| Compound | Case | Functional | Remark | Adsorption energy, negative when adsorption is favourable [eV] |
|---|---|---|---|---|
| NH2 adsorbed on the α-cristobalite SiO2 (101) surface (4.9 single silanols nm⁻²) | coverage 0.61 per nm², intact | ωB97M-V//r²SCAN+rVV10 | the same calculation in r2SCAN+rVV10 missed its lab check | -0.53 |